Computed values

Task: estimate the r²SCAN result for Hf2Ir (space group Fd-3m).
Answer: shear modulus 53 GPa and Young's modulus 143 GPa

Q: What does HSE give for AlGaBaO4 (space group C2)?
A: The theoretical least direct gap is 5.36 eV, the theoretical band gap with spin-orbit coupling is 5.36 eV, the density is 4.59 g/cm³ and the energy above competing phases is 10 meV/atom.